r2SCAN run on rhombohedral AlZr2C [#166], (11-20)-oriented surface, 9.9 Å thick film finished: density of states within about 0.2 eV of the Fermi level = 0.660 states/eV per atom
r2SCAN run on trigonal Ti2Hf3Se9Te [#156], neutral V_Ti (next to 6 Se), 45 atoms per supercell finished: density of states within about 0.4 eV of the Fermi level = 0.205 states/eV per atom
r2SCAN+rVV10+SOC run on monoclinic Ga6Te3SeS2 [#8] (remark: doubtful: it includes the strain energy of another functional's geometry) finished: formation energy = -0.55 eV/atom
r2SCAN+D3(BJ) run on rhombohedral Al2BiTiO6 [#146], neutral V_O (site 2 of 2), 40-atom simulation cell, with respect to the elemental phases (remark: doubtful: it includes the strain energy of another functional's geometry) finished: formation energy = 5.08 eV
N12-SX run on orthorhombic AlIn2As3 [#36], (1 1 0)-oriented surface, 12.4 Å thick film finished: calculated smallest direct gap = 1.865 eV
HSE06 run on orthorhombic MgSrBaAs2 [#36] finished: lattice constant a = 4.539 Å, lattice constant b = 17.52 Å, lattice constant c = 7.685 Å, density = 4.338 g/cm³, mean distance to the nearest neighbour = 2.898 Å, shortest distance between two atoms = 2.680 Å
MS-PBEl run on orthorhombic ZnMg2Si [#38], (0 1 0)-oriented surface, 11.7 Å thick film finished: density of states within about 0.2 eV of the Fermi level = 0.343 states/eV per atom
LDA run on Sb4SSeTe4 [R3m], neutral Te vacancy (site 3 of 4), 40-atom cell, from the pure elements finished: formation energy = 1.72 eV
HSE06 run on tetragonal InRh4TiMg2 [#123] finished: density of states within about 0.4 eV of the Fermi level = 0.209 states/eV per atom
HSE06 run on Si4C [R-3m], (11-20) surface, 3.5 Å film finished: calculated band gap = 0.00 eV [experiment: Si0.8C0.2 (alloy, amorphous): band gap 2.0 eV (film, plasma-deposited from SiH4 and C2H4)]
EV93 run on Sr6SeTe5 [C2/m] finished: hole mass (harmonic mean over directions) = 0.428 m_e
HSE06 run on tetragonal AlCuAg2Se4 [#82], neutral Se_Ag (site 1 of 2), 32 atoms per supercell finished: density of states within about 0.4 eV of the Fermi level = 0.481 states/eV per atom
r2SCAN run on monoclinic BaAsF [#12], (0 1 0)-oriented surface, 4.5 Å thick film finished: surface energy = 0.34 J/m2
PBEsol run on trigonal InNiLa [#157], Co_Ni (6-fold site), substituted fraction x = 1/9 finished: density of states within about 0.4 eV of the Fermi level = 0.770 states/eV per atom
PBEsol run on monoclinic Nb2SnBaO8 [#12], (1 0 0)-oriented surface, 4.5 Å thick film finished: ionization potential = 6.01 eV
PBEsol run on orthorhombic Co5TaTi6 [#71], (0 0 1)-oriented surface, 12.6 Å thick film finished: surface energy = 2.18 J/m2
r2SCAN+D3(BJ) run on tetragonal AgRuZrSc [#99], (1 1 0)-oriented surface, 9.0 Å thick film finished: work function = 3.93 eV
PBEsol run on tetragonal Pt2LaCa2 [#139] finished: volume = 24.7 Å³/atom
r2SCAN run on orthorhombic Nb2ZrC3 [#71], neutral V_C (site 1 of 2), 30 atoms per supercell finished: mean outward shift of the defect site's first shell of neighbours = 0.095 Å, largest shift of a host atom = 0.133 Å
r2SCAN+rVV10 run on Ba2CuO3 [Immm], (100) surface, 5.6 Å film finished: work function = 2.99 eV
r2SCAN run on CoIr4Ru4, (100) slab, thickness ≈ 8 Å, indices referred to the ordered cell, Pt substituted for the outermost Ir finished: magnetic moment = 0.17 μB/atom
r2SCAN run on stannite HgCu2SiTe4, Pb_Si, substituted fraction x = 1/4 finished: lattice constant a = 6.194 Å, lattice constant c = 12.00 Å, mean distance from the doped site to its 4 nearest neighbours = 2.880 Å, change in volume per atom = 2.741 %
r2SCAN run on orthorhombic InCu4La [#65] finished: volume = 17.4 Å³/atom
BEEF-vdW run on cubic VCsCl6 [#216], (1 1 0)-oriented surface, 17.7 Å thick film finished: ionization potential = 7.40 eV